First-principles data

With r2SCAN-D4/SMD//B3LYP-D4, we obtain for the aqueous cleavage of the Si-Si bond of SiH(OSiH3)(SiH3)-SiH3 (a cluster model of silicon's native oxide) by water (helped by H3PO4) (explicit solvation by 3 further H2O, 1 mol dm⁻³ etchant, associative mechanism as an alternative to the lowest route found) (remark: this method missed its lab check) a Gibbs energy of activation at 25 °C taken as the largest increase from the reactants or any preceding minimum of 123.9 kJ mol⁻¹.
With LC-ωPBE-D3(BJ)/SMD//B3LYP-D4, we obtain for hydrolytic cleavage of the silicon–oxygen bond of the SiO₂ model compound SiF₃-OSiH₃ by H₃O⁺ in aqueous acid (associative pathway, 2 additional explicit waters, etchant concentration 1 mol/L) (remark: this method missed its lab check; probably too high, as the hydronium must stay beside the bond) a Gibbs energy of activation at 25 °C taken as the largest increase from the reactants or any preceding minimum of 67.0 kJ mol⁻¹ and a log10 of the pseudo-first-order Eyring rate constant per bond in s⁻¹ at 25 °C and 1 mol/L etchant of 1.1.
Calculations on the cleavage of the Si–Si bond in the Si cluster model Si(SiH₃)F₂-SiH₃ by aqueous F⁻ (+1 explicit H2O, [etchant] = 1 M, associative route) with ωB97M-V/C-PCM//B3LYP-D4 (remark: this method missed its lab check; rough, as its top isn't a saddle; with so few waters the barrier may be far off) yield a Gibbs energy of activation at 25 °C taken as the largest increase from the reactants or any preceding minimum of 61.2 kJ mol⁻¹ and a log10 of the pseudo-first-order Eyring rate constant per bond in s⁻¹ at 25 °C and 1 mol/L etchant of 2.1.
Calculations on the aqueous cleavage of the Si-O bond of SiF-O at a corner of the prism Si6O9, on the edge between its two triangles, whose other corners bear H (a cluster model of SiO2) by HF with H3O⁺ (with 3 extra waters treated explicitly, 1 mol L⁻¹ preassembled etchant, via an associative path other than the lowest path identified) with PBE0-D3(BJ)/SMD//B3LYP-D4 (remark: this method missed its lab check) yield a Gibbs energy of activation at 25 °C taken as the largest increase from the reactants or any preceding minimum of 67.4 kJ mol⁻¹.
With ωB97M-V/SMD//B3LYP-D4, we obtain for H₃PO₄-mediated Sn–O bond scission in aqueous Sn(CH₃)₂(OH)-OSn(OH)₂CH₃ (a molecular model of a tin-oxo photoresist) (microsolvated by 3 extra waters, 1 mol/L etchant, metal binds the entering ligand first) (remark: this method missed its lab check; rough, as its top isn't a saddle; the metal has fewer neighbors than in many solids, so may react far more easily than its film; the metal may hold too few waters; ωB97M-V's barriers on metals are below measured ones; forms with a further bridge, which can be much lower, were left out) a Gibbs energy of activation at 25 °C taken as the largest increase from the reactants or any preceding minimum of 31.8 kJ mol⁻¹ and a log10 of the pseudo-first-order Eyring rate constant per bond in s⁻¹ at 25 °C and 1 mol/L etchant of 7.2.
Calculations on HF-mediated Ge–O cleavage of Ge(OH)₃-OSiH₃ in water (cluster model for the oxide of SiGe) (associative pathway, 6 additional explicit waters, etchant concentration 1 mol/L) with ωB97M-V/C-PCM//B3LYP-D4 (remark: this method missed its lab check) yield a Gibbs energy of activation at 25 °C taken as the largest increase from the reactants or any preceding minimum of 40.6 kJ mol⁻¹ and a log10 of the pseudo-first-order Eyring rate constant per bond in s⁻¹ at 25 °C and 1 mol/L etchant of 5.7.
Calculations on Ge–Ge scission by HF in aqueous media (germanium modeled as the Ge(GeH₃)(OH)F–GeH₃ cluster) (associative pathway, 3 additional explicit waters, etchant concentration 1 mol/L) with ωB97M-V/SMD//B3LYP-D4 (remark: this method missed its lab check; ωB97M-V's barriers for Ge and SiGe are far above those from measured etch rates) yield a Gibbs energy of activation at 25 °C taken as the largest increase from the reactants or any preceding minimum of 138.6 kJ mol⁻¹, a log10 of the pseudo-first-order Eyring rate constant per bond in s⁻¹ at 25 °C and 1 mol/L etchant of -11.5 and a log k2 (Eyring, per bond, k2 in M⁻¹ s⁻¹, 25 °C, infinite dilution) of -11.5.
With ωB97M-V/C-PCM//B3LYP-D4, we obtain for the arsenic-doped silicon cluster model SiF₃–AsH₂ undergoing Si–As bond cleavage by OH⁻ (aq) (associative pathway, 3 additional explicit waters, etchant concentration 1 mol/L) (remark: this method missed its lab check) a Gibbs energy of activation at 25 °C taken as the largest increase from the reactants or any preceding minimum of 47.7 kJ mol⁻¹ and a log10 of the pseudo-first-order Eyring rate constant per bond in s⁻¹ at 25 °C and 1 mol/L etchant of 4.4.
With LC-ωPBE-D3(BJ)/SMD//B3LYP-D4, we obtain for aqueous-phase scission of the silicon–oxygen bond in Si(OSiH₃)F₂-OSiH₃ (a molecular model for SiO₂) by the HF₂⁻ ion (explicit solvation by 4 further H2O, 1 mol dm⁻³ etchant, associative mechanism as an alternative to the lowest route found) (remark: this method missed its lab check) a Gibbs energy of activation at 25 °C taken as the largest increase from the reactants or any preceding minimum of 37.2 kJ mol⁻¹.
Calculations on the aqueous cleavage of the Si-Si bond of Si(SiH3)3-SiH3 (a cluster model of silicon) by acid hydrolysis with H3O⁺ (3 further explicit waters, etchant at 1 mol/L, an alternative to the lowest path found, direct path with no adduct) with PBE0-D3(BJ)/SMD//B3LYP-D4 (remark: this method missed its lab check; probably too high, as the hydronium must stay beside the bond) yield a Gibbs energy of activation at 25 °C taken as the largest increase from the reactants or any preceding minimum of 215.6 kJ mol⁻¹.
With ωB97M-V/C-PCM//B3LYP-D4, we obtain for the reaction of HF with In(OH)₂(H₂O)–PH₂ (model compound for InP) that cleaves the In–P linkage in aqueous solution (microsolvated by 4 additional H2O, etchant at 1 M, associative route (new group binds the metal first), not the lowest identified) (remark: this method missed its lab check; the metal has fewer neighbors than in many solids, so may react far more easily than its film; the metal may hold too few waters; ωB97M-V's barriers on metals are below measured ones) a Gibbs energy of activation at 25 °C taken as the largest increase from the reactants or any preceding minimum of 101.0 kJ mol⁻¹.
With ωB97M-V/SMD//B3LYP-D4, we obtain for splitting of Si(OH)₃–CH₃ (a cluster mimicking low-k organosilica) at the Si–C bond by F⁻ in water (associative pathway, 4 additional explicit waters, etchant concentration 1 mol/L) (remark: this method missed its lab check) a Gibbs energy of activation at 25 °C taken as the largest increase from the reactants or any preceding minimum of 159.3 kJ mol⁻¹, a log10 of the pseudo-first-order Eyring rate constant per bond in s⁻¹ at 25 °C and 1 mol/L etchant of -15.1 and a log k2 (Eyring, per bond, k2 in M⁻¹ s⁻¹, 25 °C, infinite dilution) of -15.1.
Calculations on the aqueous-phase attack of the H₂PO₄⁻ ion that cleaves the Si–N bond of Si(NHSiH₃)₂(NH₂)-NH₂ (a cluster representing silicon nitride) (associative pathway, 3 additional explicit waters, etchant concentration 1 mol/L) with LC-ωPBE-D3(BJ)/SMD//B3LYP-D4 (remark: this method missed its lab check; ωB97M-V's Si-N barriers are far below those from measured etch rates) yield a Gibbs energy of activation at 25 °C taken as the largest increase from the reactants or any preceding minimum of 25.5 kJ mol⁻¹ and a log10 of the pseudo-first-order Eyring rate constant per bond in s⁻¹ at 25 °C and 1 mol/L etchant of 8.3.
Calculations on Si-N bond breaking by H2O in the water-solvated Si(CH₃)₂(NH₂)-NHSiH₃ cluster model of SiCN (neat H₂O, associative path, 3 added explicit H₂O) with ωB97M-V/SMD//B3LYP-D4 (remark: this method missed its lab check; rough, as its top isn't a saddle; ωB97M-V's Si-N barriers are far below those from measured etch rates) yield a Gibbs energy of activation at 25 °C taken as the largest increase from the reactants or any preceding minimum of 83.5 kJ mol⁻¹ and a log10 of the pseudo-first-order Eyring rate constant per bond in s⁻¹ at 25 °C in pure water of -1.8.
Calculations on the reaction of H₃PO₄ with SiH(GeH₃)₂–OH (model compound for SiGe) that cleaves the Si–O linkage in aqueous solution (3 extra explicit H2O, [etchant] = 1 M, direct route, no adduct) with ωB97M-V/C-PCM//B3LYP-D4 (remark: this method missed its lab check) yield a Gibbs energy of activation at 25 °C taken as the largest increase from the reactants or any preceding minimum of 57.5 kJ mol⁻¹ and a log10 of the pseudo-first-order Eyring rate constant per bond in s⁻¹ at 25 °C and 1 mol/L etchant of 2.7.
Calculations on Si–N bond cleavage by OH⁻ at Si(NH₂)₂-NH in the Si(NH₂)₂NH(SiH₂NH)₃ ring (silicon nitride cluster model) in aqueous solution (associative pathway, 3 additional explicit waters, etchant concentration 1 mol/L) with r2SCAN-D4/SMD//B3LYP-D4 (remark: this method missed its lab check; ωB97M-V's Si-N barriers are far below those from measured etch rates) yield a Gibbs energy of activation at 25 °C taken as the largest increase from the reactants or any preceding minimum of 62.7 kJ mol⁻¹ and a log10 of the pseudo-first-order Eyring rate constant per bond in s⁻¹ at 25 °C and 1 mol/L etchant of 1.8.
Calculations on aqueous hydrolysis of the Si–O bond in the Ga silicate model cluster Si(OH)₃-OGa(OH)₂(H₂O) with the assistance of H₃PO₄ (explicit solvation by 3 further H2O, 1 mol dm⁻³ etchant, associative mechanism as an alternative to the lowest route found) with ωB97M-V/SMD//B3LYP-D4 (remark: this method missed its lab check; the metal has fewer neighbors than in many solids, so may react far more easily than its film; the metal may hold too few waters; forms with a further bridge, which can be much lower, were left out) yield a Gibbs energy of activation at 25 °C taken as the largest increase from the reactants or any preceding minimum of 64.5 kJ mol⁻¹.
With PBE0-D3(BJ)/SMD//B3LYP-D4, we obtain for the aqueous reaction of HF₂⁻ and NH₄⁺ with Si(NH₂)(OH)₂-NH₂ (a model cluster for Si3N4) that breaks the Si–N bond (explicit solvation by 3 extra waters, 1 molar etchant in preassociated form, associative channel) (remark: this method missed its lab check; ωB97M-V's Si-N barriers are far below those from measured etch rates) a Gibbs energy of activation at 25 °C taken as the largest increase from the reactants or any preceding minimum of 27.5 kJ mol⁻¹ and a lg(k/s⁻¹) per bond from Eyring theory at 25 °C and c(preassociated etchant) = 1 mol/L of 8.0.
With r2SCAN-D4/SMD//B3LYP-D4, we obtain for the reaction of HCl with SnF₃–OSn(OH)₃ (model compound for SnO₂) that cleaves the Sn–O linkage in aqueous solution (microsolvated by 3 additional H2O, c(preassociated etchant) = 1 mol/L, entering ligand first adds to the metal center) (remark: this method missed its lab check; the metal has fewer neighbors than in many solids, so may react far more easily than its film; the metal may hold too few waters; ωB97M-V's barriers on metals are below measured ones; forms with a further bridge, which can be much lower, were left out) a Gibbs energy of activation at 25 °C taken as the largest increase from the reactants or any preceding minimum of 67.9 kJ mol⁻¹ and a lg(k/s⁻¹) per bond from Eyring theory at 25 °C and c(preassociated etchant) = 1 mol/L of 0.9.
Calculations on aqueous-phase scission of the silicon–oxygen bond in Si(OSiH₃)₂(OH)-OH (a molecular model for SiO₂) by the H₂F₃⁻ ion (explicit solvation by 3 further H2O, 1 mol dm⁻³ etchant, associative mechanism as an alternative to the lowest route found) with PBE0-D3(BJ)/SMD//B3LYP-D4 (remark: this method missed its lab check) yield a Gibbs energy of activation at 25 °C taken as the largest increase from the reactants or any preceding minimum of 57.6 kJ mol⁻¹.
With ωB97M-V/C-PCM//B3LYP-D4, we obtain for the Si-Si bond oxidation of SiH₃-SiH₃ (silicon cluster model) by HO₂⁻ in aqueous solution (2 extra explicit H2O, [etchant] = 1 M, multistep oxidation pathway) (remark: this method missed its lab check) a Gibbs energy of activation at 25 °C taken as the largest increase from the reactants or any preceding minimum of 46.9 kJ mol⁻¹ and a log10 of the pseudo-first-order Eyring rate constant per bond in s⁻¹ at 25 °C and 1 mol/L etchant of 4.6.
With ωB97M-V/SMD//B3LYP-D4, we obtain for the aqueous cleavage of the Si-N bond of Si(OSiH3)(NH2)2-NHSiH3 (a cluster model of silicon oxynitride) by water (3 further explicit waters, in pure water, an alternative to the lowest path found, associative path) (remark: this method missed its lab check; ωB97M-V's Si-N barriers are far below those from measured etch rates) a Gibbs energy of activation at 25 °C taken as the largest increase from the reactants or any preceding minimum of 84.9 kJ mol⁻¹.
Calculations on the aqueous cleavage of the Ge-Si bond of Ge(OH)-Si at a corner of a ten-atom cage cut from silicon and capped with H, as on a (111) face, with Si elsewhere (a cluster model of SiGe) by F⁻ (3 extra explicit H2O, [etchant] = 1 M, direct route, no adduct) with ωB97M-V/C-PCM//B3LYP-D4 (remark: this method missed its lab check; ωB97M-V's barriers for Ge and SiGe are far above those from measured etch rates) yield a Gibbs energy of activation at 25 °C taken as the largest increase from the reactants or any preceding minimum of 145.4 kJ mol⁻¹ and a log10 of the pseudo-first-order Eyring rate constant per bond in s⁻¹ at 25 °C and 1 mol/L etchant of -12.7.
Calculations on water-induced Si–Si bond scission in the SiH₂(SiH₃)-SiH₃ cluster model of silicon in aqueous solution (pure water, 6 explicit water molecules added, direct reaction, no adduct formed) with PBE0-D3(BJ)/SMD//B3LYP-D4 (remark: this method missed its lab check) yield a Gibbs energy of activation at 25 °C taken as the largest increase from the reactants or any preceding minimum of 114.8 kJ mol⁻¹ and a log10 of the pseudo-first-order Eyring rate constant per bond in s⁻¹ at 25 °C in pure water of -7.3.
Calculations on Si-Ge bond breaking by H2O in the water-solvated SiH₂(GeH₃)-GeH₃ cluster model of SiGe (neat H₂O, associative path, 6 added explicit H₂O) with PBE0-D3(BJ)/SMD//B3LYP-D4 (remark: this method missed its lab check; ωB97M-V's barriers for Ge and SiGe are far above those from measured etch rates) yield a Gibbs energy of activation at 25 °C taken as the largest increase from the reactants or any preceding minimum of 100.3 kJ mol⁻¹ and a log10 of the pseudo-first-order Eyring rate constant per bond in s⁻¹ at 25 °C in pure water of -4.8.
Calculations on aqueous Si-Si bond oxidation with H₂O₂ as the oxidant in the Si(OH)₃-Si(SiH₃)₂GeH₃ cluster used to model SiGe (pathway other than the lowest located, oxidation via two or more elementary steps, 3 additional waters treated explicitly, 1 molar etchant) with PBE0-D3(BJ)/SMD//B3LYP-D4 (remark: this method missed its lab check) yield a Gibbs energy of activation at 25 °C taken as the largest increase from the reactants or any preceding minimum of 89.6 kJ mol⁻¹.
With LC-ωPBE-D3(BJ)/SMD//B3LYP-D4, we obtain for the aqueous oxidation of the Si-Si bond of SiF3-SiH2CH3 (a cluster model of carbon-doped silicon) by peracetic acid (3 extra explicit H2O, [etchant] = 1 M, multistep oxidation pathway) (remark: this method missed its lab check) a Gibbs energy of activation at 25 °C taken as the largest increase from the reactants or any preceding minimum of 74.7 kJ mol⁻¹ and a log10 of the pseudo-first-order Eyring rate constant per bond in s⁻¹ at 25 °C and 1 mol/L etchant of -0.3.
Calculations on the aqueous cleavage of the Si-O bond of SiF3-OGa(OH)2(H2O) (a cluster model of a silicate of Ga) by OH⁻ (3 further explicit waters, etchant at 1 mol/L, associative path) with ωB97M-V/C-PCM//B3LYP-D4 (remark: this method missed its lab check; the vibrations don't confirm a saddle; the metal has fewer neighbors than in many solids, so may react far more easily than its film; the metal may hold too few waters; forms with a further bridge, which can be much lower, were left out) yield a Gibbs energy of activation at 25 °C taken as the largest increase from the reactants or any preceding minimum of 34.4 kJ mol⁻¹ and a log10 of the pseudo-first-order Eyring rate constant per bond in s⁻¹ at 25 °C and 1 mol/L etchant of 6.8.
Calculations on water attack facilitated by NH₃(aq) on the SiN_x model cluster Si(OH)₃-NHSi(OH)₃ with rupture of the Si–N bond (explicit solvation by 3 further H2O, 1 mol dm⁻³ etchant, associative mechanism as an alternative to the lowest route found) with r2SCAN-D4/SMD//B3LYP-D4 (remark: this method missed its lab check; ωB97M-V's Si-N barriers are far below those from measured etch rates) yield a Gibbs energy of activation at 25 °C taken as the largest increase from the reactants or any preceding minimum of 50.2 kJ mol⁻¹.
Calculations on the aqueous cleavage of the Si-O bond of Si(OH)2F-OH by HO2⁻ (keeping its O-O bond) (associative pathway, 3 additional explicit waters, etchant concentration 1 mol/L) with r2SCAN-D4/SMD//B3LYP-D4 (remark: this method missed its lab check) yield a Gibbs energy of activation at 25 °C taken as the largest increase from the reactants or any preceding minimum of 54.6 kJ mol⁻¹ and a log10 of the pseudo-first-order Eyring rate constant per bond in s⁻¹ at 25 °C and 1 mol/L etchant of 3.2.
With r2SCAN-D4/SMD//B3LYP-D4, we obtain for aqueous-phase silicon–nitrogen bond scission by H₂PO₄⁻ in silicon oxynitride modeled as the Si(OSiH₃)₃-NHSiH₃ cluster (associative pathway, 3 additional explicit waters, etchant concentration 1 mol/L) (remark: this method missed its lab check; ωB97M-V's Si-N barriers are far below those from measured etch rates) a Gibbs energy of activation at 25 °C taken as the largest increase from the reactants or any preceding minimum of 54.3 kJ mol⁻¹ and a log10 of the pseudo-first-order Eyring rate constant per bond in s⁻¹ at 25 °C and 1 mol/L etchant of 3.3.
Calculations on the aqueous cleavage of the Ge-Si bond of Ge(SiH3)2(OH)-SiH3 (a cluster model of SiGe) by NH2O⁻ (3 further explicit waters, etchant at 1 mol/L, associative path) with PBE0-D3(BJ)/SMD//B3LYP-D4 (remark: this method missed its lab check; ωB97M-V's barriers for Ge and SiGe are far above those from measured etch rates) yield a Gibbs energy of activation at 25 °C taken as the largest increase from the reactants or any preceding minimum of 96.4 kJ mol⁻¹ and a log10 of the pseudo-first-order Eyring rate constant per bond in s⁻¹ at 25 °C and 1 mol/L etchant of -4.1.